First-principles data

Sr2NiBr6 in P21/c
functional: HSE06 hybrid DFT
computed minimum direct energy gap: 3.72 eV

La2Ir4As3P in P-4m2
functional: r2SCAN meta-GGA
mean ε2 over 800–2500 nm (interband only, no Drude term): 22

BaSrAg2O4 in I4/mmm
functional: r2SCAN meta-GGA
second-order elastic constant C11: 240 GPa
second-order elastic constant C12: 104 GPa
second-order elastic constant C13: 36.4 GPa
second-order elastic constant C33: 131 GPa
second-order elastic constant C44: 32.1 GPa
second-order elastic constant C66: 73.3 GPa

ZrTcSb in I4/mmm
functional: r2SCAN meta-GGA
plasma frequency ωp: 3.68 eV
root-mean-square Fermi velocity: 3.89 ×10⁵ m/s
bulk resistivity × electron mean free path: 15.4 ×10⁻¹⁶ Ω m²
smallest principal plasma frequency: 2.42 eV
highest plasma frequency ωp in any direction: 4.17 eV
ρλ product along the best axis: 12.1 ×10⁻¹⁶ Ω m²

SrMgSn in P4/nmm
functional: r2SCAN meta-GGA
average partial charge on strontium by Bader partitioning: 1.34 e
average partial charge on magnesium by Bader partitioning: 1.43 e
average partial charge on tin by Bader partitioning: -2.78 e

FrNbCl6 in C2/c
functional: r²SCAN+rVV10
hull distance: 0.0 meV per atom
mass per unit volume: 3.80 g/cm³
formation energy E_f calculated with spin–orbit coupling (SOC): -1.842 eV atom⁻¹

Pd3CuTe in P21/m
functional: r2SCAN meta-GGA
Pd 4d electron count per atom (filled states): 9.4
EF-referenced center of mass of the occupied Pd 4d partial DOS: -2.86 eV
Cu 3d electron count per atom (filled states): 9.8
EF-referenced center of mass of the occupied Cu 3d partial DOS: -2.42 eV
Te 5s electron count per atom (filled states): 1.8
EF-referenced center of mass of the occupied Te 5s partial DOS: -12.48 eV

Y4Ni3Cu in Pmm2
functional: r2SCAN meta-GGA
Y 4d projected DOS at the Fermi level (states/eV per Y atom): 0.84
Ni 3d projected DOS at the Fermi level (states/eV per Ni atom): 0.33
Cu 3d projected DOS at the Fermi level (states/eV per Cu atom): 0.068

MnPd3Au2 in Cmmm
functional: r2SCAN meta-GGA
nearest-neighbour Mn–Pd distance: 2.70 angstrom
nearest-neighbour Pd–Au distance: 2.73 angstrom

La3Co2Sn4 in C2/m
functional: r2SCAN meta-GGA
computed E_gap: 0.00 eV

LaMg2InGe in I4mm
functional: r2SCAN meta-GGA
ρλ along the worst axis: 26.2 ×10⁻¹⁶ Ω m²
spin polarisation of the current: 19 %

Ca2Ag in Pnma
functional: r2SCAN meta-GGA
L* (CIELAB colour): 88
redness (a*): 0.00
CIELAB b*: 5
C*ab: 5

Sc2CoCu in P4/mmm
functional: r2SCAN meta-GGA
mean ε2 over 800–2500 nm (interband only, no Drude term): 28

KCoFe2Br8 in P1
functional: r²SCAN+U+rVV10
magnitude of CQ(Co): 78.5 MHz
highest Co NQR frequency: 16.8 MHz

Ba2InReO6 in Fm-3m
functional: r2SCAN meta-GGA
imaginary part of the interband dielectric function at 0.5 eV: 1.1
imaginary part of the interband dielectric function at 0.75 eV: 0.09
imaginary part of the interband dielectric function at 1 eV: 0.00
imaginary part of the interband dielectric function at 1.25 eV: 0.00
imaginary part of the interband dielectric function at 1.5 eV: 0.00
imaginary part of the interband dielectric function at 2 eV: 0.01

C5H6ClN3O2 in P-1
functional: r²SCAN+rVV10
second-order elastic constant C44: 13.6 GPa
second-order elastic constant C55: 4.9 GPa
second-order elastic constant C66: 6.9 GPa
second-order elastic constant C14: 0.7 GPa
second-order elastic constant C15: -1.1 GPa
second-order elastic constant C16: -3.0 GPa